HSE06+D3 predicts that ordered In₀.₇₅Ga₀.₂₅Te₀.₇₅Se₀.₂₅ (Pm) has a ΔH_mix relative to In₃GaSe₄ (R3m) and In₃GaTe₄ (R3m) of 18.25 meV atom⁻¹.
DFT-LDA predicts that ordered In₀.₇₅Ga₀.₂₅Te₀.₅Se₀.₅ (Pm) (remark: doubtful: it includes the strain energy of another functional's geometry) has a ΔH_mix relative to In₃GaSe₄ (R3m) and In₃GaTe₄ (R3m) of 8.464 meV atom⁻¹.